With HSE06 on r2SCAN+rVV10 geometries, we obtain for a bilayer of boron phosphide on MoSSe (S-Mo-Se from the bottom) in AbA Bc stacking (sites labeled bottom to top, uppercase for anions and lowercase for cations, strained to the same lattice parameter) (remark: not checked against measurements) a VB edge position at K relative to E_vac on the upper side of -5.493 eV, a layer 1 character of the valence-band maximum (bottom layer = 1) of 2 %, a layer 2 character of the valence-band maximum (bottom layer = 1) of 98 %, an E_CBM(K) − E_vac (top side) of -4.175 eV, a layer-projected weight of the conduction band minimum (CBM) on layer 1 from the bottom of 8 % and a layer-projected weight of the conduction band minimum (CBM) on layer 2 from the bottom of 92 %.

Calculations on a pair made of Ti incorporated on the Hf sublattice and Sn incorporated on the Hf sublattice in monoclinic HfO2 (charge 0, atom: O with 1 Sn at 2.02 Å, 1 Hf at 2.04 Å and 1 Ti at 2.05 Å, 2.0 Å from the defect) with HSE06 ΔSCF on r2SCAN geometries (remark: such values missed their lab check) yield a ΔEB(O 1s) relative to the same site in the perfect lattice of 0.08 eV and an O 1s binding energy minus its site-averaged value in the defect-free lattice of -0.18 eV.

With PBEsol ΔSCF on r2SCAN+rVV10 geometries, we obtain for a Hf atom (bonded to 4 O, and to O of the surface) of intact adsorbed Hf(OEt)4 on amorphous SiO2 with 4.1 Si-CH3 per nm² (coverage 0.34 per nm²) (remark: not checked against measurements; one small patch, and a learned potential made the glass; less sure for a transition metal in a compound) a core-level Hf 4f7/2 binding-energy shift (relative to Hf bonded to 4 O in gaseous Hf(OEt)4) of -0.75 eV.

With r2SCAN on HSE06 geometries, we obtain for a pair made of a vacancy on the Si sublattice and P incorporated on the Si sublattice in HfSiO4 in I4_1/amd (charge 0, spin 1/2, about C1 symmetry, nucleus: Hf with 8 O at 1.96 to 2.41 Å, 3.18 Å from the atom with the most spin) (remark: the isotropic part lacks core polarization) an isotropic hyperfine coupling constant of ¹⁷⁷Hf of -6.32 MHz and a ¹⁷⁷Hf dipolar HFC A_dip (A∥ = A_iso + 2A_dip) of -0.24 MHz.

Calculations on an O atom (bonded to 3 Ga; 3.36 Å from the defect) at interstitial H (charge -1; as a hydroxyl; nearest metals Ga at 2.4 Å, Ga at 2.5 Å, Ga at 2.5 Å, Ga at 2.7 Å and Ga at 2.9 Å) in non-crystalline Ga-Zn oxide of metal composition Ga:Zn = 5:1 with LAK on r2SCAN geometries (remark: such values missed their lab check; a learned potential made the glass; metals trap two of the electrons; includes a lasting rearrangement of the glass) yield a ¹⁷O quadrupole coupling constant (C_Q) of 5.03 MHz.

With ωB97M(2) with measured sublimation enthalpies, we obtain for the reaction Ru(EtCp)(dmpd)(g) + 38/3 O3(g) → Ru(s) + 14 CO2(g) + 10 H2O(g) (dmpd: 2,4-dimethylpentadienyl) (remark: the same calculation in ωB97M-V missed its lab check) an enthalpy change of the reaction at 298 K of -105.03 eV.

With optB88-vdW//rev-vdW-DF2, we obtain for the reaction cyclo[CH(O)CHCHCHCH]* → CHCHCHCHCHO* on Pt(111) (remark: the same calculation in rev-vdW-DF2 missed its lab check) an energy barrier for the surface reaction from the adsorbed initial state of 0.84 eV.

Calculations on ruthenium on Si sites in the tetragonal MoSi2(110) / Ti-terminated TiN(111) coincidence interface (one solute atom per 0.71 nm², with TiN strained 0.9% and 0.6% to fit a 4:9 surface-cell match at 0.1° rotation) with RPBE (remark: the same calculation in r2SCAN missed its lab check; an idealized interface, with no sites tried inside the TiN; the conductor would break within itself first) yield a Rice-Wang ΔW_sep per solute, solute retained on the cleaved TiN surface (< 0 embrittling) of 0.26 eV.

Calculations on the gas-phase ligand-exchange reaction SiF4 + SiH2I2 → SiF3I + SiH2FI with transition-state theory with Eckart tunneling on ωB97M-V//ωB97X-D3(BJ) (remark: not checked against measurements) yield a log10 of the reaction efficiency k/k_coll at 100 °C in the high-pressure limit of -27.6, a log10 of the reaction efficiency k/k_coll at 200 °C in the high-pressure limit of -22.8, a log10 of the reaction efficiency k/k_coll at 300 °C in the high-pressure limit of -19.6 and a log10 of the reaction efficiency k/k_coll at 400 °C in the high-pressure limit of -17.4.

With r2SCAN+rVV10, we obtain for m-HfO2 (space group P21/c) with La substituting 12.5% of the cations, 3.12% of the O sites vacant for charge compensation and the dopants clustered on adjacent sites (supercell of Hf28La4O62, σij = 0 for all components) (remark: not checked against measurements) a calculated VBM–CBM gap (counting any defect levels) of 4.2 eV.

With r2SCAN with semicore states, we obtain for the 91 O atoms in amorphous In-Ga-Zn oxide (In:Ga:Zn = 2:1:2) (defect-free, quenched sample 6) (remark: such values missed their lab check; a learned potential made the glass) an average absolute nuclear quadrupole coupling constant C_Q of ¹⁷O across all sites of 3.36 MHz, a mean absolute ¹⁷O C_Q of the 39 OM3 sites (M = metal) of 4.51 MHz and a mean absolute ¹⁷O C_Q of the 52 OM4 sites (M = metal) of 2.49 MHz.

With harmonic transition-state theory on RPBE//rev-vdW-DF2, we obtain for splitting of chemisorbed AlH(CH3)2Cl into adsorbed AlH(CH3)2 and a chlorine adatom on Al-terminated NiAl(100) a lg(k_rev/s⁻¹) at 300 °C, site-normalised, unit coverages of 7.2.

With PBEsol on HSE06 geometries, we obtain for a pair made of Sn incorporated on the Ga sublattice and Fe incorporated on the Ga sublattice in β-Ga2O3 (charge +1, spin 5/2, on the Ga site with 6 O at a mean 2.00 Å and the Ga site with 6 O at a mean 2.00 Å, about C1 symmetry, nucleus: Fe with 6 O at 1.93 to 2.18 Å, part of the defect and with the most spin) a net unpaired spin inside the atomic Voronoi polyhedron of 4.046 electrons.

Calculations on an O atom (bonded to C and Ti; accepting an H bond from O; one of 4 alike) of intact adsorbed Ti(OEt)4 on hydroxyl-covered (0001) face of alpha-Al2O3 bearing 15.3 bridged OH groups per square nanometre (adsorbed at an areal density of 0.73/nm²) with HSE06 ΔSCF on r2SCAN+rVV10 geometries (remark: its lab check passed, but had no case like this) yield an EB(O 1s) (adsorbate-free surface E_vac = 0, calibrated to one experimental line) of 535.86 eV and an O 1s core-level shift with respect to the substrate line of 1.71 eV.

Calculations on gaseous SiMe3I (name: iodotrimethylsilane) with G0W0@ωB97X-D3(BJ)//ωB97X-D3(BJ) yield a negative of the energy of occupied level 7 relative to vacuum, counted from the highest, degenerate levels grouped of 15.9 eV.

With DFT (r2SCAN), we obtain for monoclinic (P21/c) Hf0.5Zr0.5O2 with Sr on 6.25% of the cation sites and Nb on 12.5% of the cation sites (stress-free, one quasi-random Hf13Zr13Nb4Sr2O64 cell) (remark: not checked against measurements) a ⟨ε∞⟩ of 4.84.

Calculations on Ru incorporated on the Zr sublattice in Pb2ZrTiO6 in R3m with DD-RSH-CAM yield a nearest-neighbour Ru–O distance, charge state +4 of 1.71 Å, a magnitude of the Ru displacement from its lattice site for defect charge +4 of 0.27 Å, a nearest-neighbour Ru–O distance, charge state +2 of 1.82 Å, a magnitude of the Ru displacement from its lattice site for defect charge +2 of 0.25 Å, a nearest-neighbour Ru–O distance, charge state +1 of 1.85 Å and a magnitude of the Ru displacement from its lattice site for defect charge +1 of 0.19 Å.

Calculations on the gas-phase oxidative addition of SiH2Cl2 to Ir(Me-amd)(CO) to give IrH(Me-amd)(SiHCl2)(CO) (Me-amd: N,N'-dimethylacetamidinate) with r2SCAN-D4//ωB97X-D3(BJ) (remark: the same calculation in ωB97M-V missed its lab check on transition metals' reaction enthalpies) yield an enthalpy of reaction at 298 K of -277.6 kJ/mol.

With r2SCAN-D4/SMD//B3LYP-D4, we obtain for the aqueous Al(NH2)2(NH3)-NHAl(NH2)2(NH3) + F⁻ reaction (Al–N cleavage, AlN cluster model) (3 additional explicit water molecules, 1 M etchant, pathway in which the metal first binds the incoming group) (remark: this method missed its lab check; includes the metal's uptake of water; the metal may hold too few waters; forms with a further bridge, which can be much lower, were left out) a Gibbs free energy change from the separated reactants to the product complex at 25 °C of -138.6 kJ/mol.

Calculations on Si–H bond cleavage in SiH2(OH)-H by HF in aqueous solution (1 M etchant, 3 more waters treated explicitly, associative channel) with ωB97M-V/SMD//B3LYP-D4 (remark: this method missed its lab check) yield a complexation free energy at 25 °C (reactant complex minus separated reactants) of 19.4 kJ/mol, a Gibbs free energy of the intermediate (adduct) relative to the separated reactants at 25 °C of 55.2 kJ/mol, a relative Gibbs energy of TS2 (Si-H cleavage and H transfer, 25 °C, separated reactants = 0) of 64.2 kJ/mol and a Gibbs free energy change from the separated reactants to the product complex at 25 °C of -80.4 kJ/mol.

Calculations on the fragmentation of surface-bound Co(CH2CHCH2)(CO)3 into Co(CH2CHCH2)(CO)2 and CO adsorbates on Si-terminated CoSi2(111) after preadsorption of 8.1 × 10¹⁴ H atoms/cm² (in-plane cell area 1.49 nm²) with harmonic transition-state theory on RPBE//rev-vdW-DF2 (remark: the layer has a lower arrangement that the search missed; any barrier to entering the layer is left out; may be too fast, as any rise to the separated fragments isn't counted) yield a log10 of the unblocked reaction probability per gas-surface encounter at 300 °C (no blocking by the layer) of -12.1.

Calculations on a shorted capacitor of wurtzite AlN (0001) between Ti-ended TiN(111) electrodes (8 cation planes thick, rock-salt TiN strained to fit the film, abrupt single-domain model, with 2/3 N added for each outermost cation at its top interface, polarized toward the top interface, planes counted from the interface that the polarization points away from) with r2SCAN+rVV10 (remark: not checked against measurements) yield a PDOS of cation plane 7 at the Fermi level of 0.00072 per eV per cation and a PDOS of cation plane 8 at the Fermi level of 0.0072 per eV per cation.

With PBEsol on rescaled r2SCAN geometries, we obtain for cleavage fracture on a (111) plane decorated with Zr_Rh substitutional defects in Rh in Fm-3m (Γ_Zr = 4.0 nm⁻² (1 per 4 primitive 2D cells), cell charge q = 0, cleaved between atomic planes spaced by 2.19 Å) (remark: the same calculation in r2SCAN missed its lab check; may be of another magnetic state) a change in relaxed work of separation per Zr atom (bulk-to-surface segregation energy, negative if embrittling) of -0.22 eV and a relative change in relaxed cleavage energy compared with the pristine crystal of -3.0 %.

With ωB97M-V/SMD//B3LYP-D4, we obtain for acid attack by aqueous H3O⁺ on the silicon nitride model cluster Si(NH2)2(OH)-NHSiH3 with hydrolysis of its Si–N bond (+1 explicit H2O, [etchant] = 1 M, associative route) (remark: this method missed its lab check; with so few waters the separated reactants lie too high, so the etchant seems too reactive) an electronic energy change on forming the reactant complex from the isolated reactants of -101.2 kJ/mol, an Eel(TS1, Si-O formation) − Eel(separated reactants) of -86.8 kJ/mol, a ΔE_elec of the first intermediate (adduct) vs. separated reactants of -102.6 kJ/mol, a TS2 electronic energy (2 × H transfer, vs. free reactants) of -69.0 kJ/mol, an electronic energy change on forming the second intermediate (an adduct) from the isolated reactants of -168.4 kJ/mol and a ΔE‡ of TS3 for 2 H transfers, measured from the separated reactants of -70.5 kJ/mol.